First-principles data

When a Re$_{Te}$ center in α-tellurium dioxide (No. 92) is calculated with DD-RSH-CAM (remark: this charge state isn't settled), the distance from the Re atom to its nearest neighbour, O (charge +3) is 1.67 Å, the displacement of the Re atom from the lattice site (charge +3) is 0.10 Å, the distance from the Re atom to its nearest neighbour, O (charge +2) is 1.66 Å, the displacement of the Re atom from the lattice site (charge +2) is 0.43 Å, the distance from the Re atom to its nearest neighbour, O (charge +1) is 1.73 Å and the displacement of the Re atom from the lattice site (charge +1) is 0.36 Å. We ran HSE06 hybrid DFT on Re on Ta's site in ferroelectric LiTaO3 (R3c) and found that its distance from the Re atom to its nearest neighbour, O (charge -1) is 1.99 Å, its displacement of the Re atom from the lattice site (charge -1) is 0.09 Å, its distance from the Re atom to its nearest neighbour, O (charge -2) is 2.01 Å and its displacement of the Re atom from the lattice site (charge -2) is 0.11 Å. When a Re$_{Zr}$ center in HZO (No. 65) is calculated with HSE06 hybrid DFT, the distance from the Re atom to its nearest neighbour, O (charge +3) is 1.86 Å, the displacement of the Re atom from the lattice site (charge +3) is 0.00 Å, the distance from the Re atom to its nearest neighbour, O (charge +2) is 1.87 Å, the displacement of the Re atom from the lattice site (charge +2) is 0.00 Å, the distance from the Re atom to its nearest neighbour, O (charge +1) is 1.94 Å and the displacement of the Re atom from the lattice site (charge +1) is 0.00 Å. We ran r2SCAN meta-GGA on a Re$_{Zr}$ center in zirconium silicate (No. 141) and found that its distance from the Re atom to its nearest neighbour, O (charge -1) is 2.09 Å, its displacement of the Re atom from the lattice site (charge -1) is 0.38 Å, its distance from the Re atom to its nearest neighbour, O (charge -2) is 2.11 Å, its displacement of the Re atom from the lattice site (charge -2) is 0.62 Å, its distance from the Re atom to its nearest neighbour, O (charge -3) is 2.10 Å and its displacement of the Re atom from the lattice site (charge -3) is 0.77 Å. When a Re$_{Be}$ center in wurtzite beryllium oxide is calculated with DD-RSH-CAM, the distance from the Re atom to its nearest neighbour, O (charge +2) is 1.82 Å, the displacement of the Re atom from the lattice site (charge +2) is 0.29 Å, the distance from the Re atom to its nearest neighbour, O (charge +1) is 1.91 Å, the displacement of the Re atom from the lattice site (charge +1) is 0.29 Å, the distance from the Re atom to its nearest neighbour, O (charge 0) is 1.98 Å and the displacement of the Re atom from the lattice site (charge 0) is 0.36 Å.